Computed values

## zinc tungsten nitride (ZnWN2) (P6_3/mmc, #194)
r²SCAN results
formation energy per atom: -0.4 eV per atom

## KAg2NbSe4 (Ama2)
r2SCAN+rVV10 results
formation energy per atom: -0.7 eV per atom

## indium niobium oxide (InNb3O9) (P2_1, #4)
r²SCAN results
formation energy per atom: -2.7 eV per atom

## EuAu2Al2 intermetallic (P4/nmm, #129)
r²SCAN results
formation energy per atom: -0.7 eV per atom

## cesium protactinium fluoride (Cs2PaF7) (C2/c, #15)
r²SCAN results
formation energy per atom: -3.8 eV per atom

## GdCuOSe (P4/nmm)
r²SCAN results
formation energy per atom: -2.1 eV per atom

## CaTeO3 (calcium tellurite) (P2_1, #4)
r²SCAN results
formation energy per atom: -2.1 eV per atom
measured: CaTeO3 (phase not stated): formation enthalpy = -1123 kJ/mol

## D019 GaMn3 (P6_3/mmc, #194)
r²SCAN results
formation energy per atom: -0.2 eV per atom

## Bi3SnO7 (C2221)
r²SCAN results
formation energy per atom: -1.3 eV per atom

## BaMnPO4F2 (P2_1/c, #14)
r2SCAN+U results
formation energy per atom: -3.0 eV per atom

## LaBSe3 (Pna2_1, #33)
r²SCAN results
formation energy per atom: -1.3 eV per atom

## Ba3MnNb2O9 (barium manganese niobate) (P-3m1, #164)
r2SCAN+U results
formation energy per atom: -3.2 eV per atom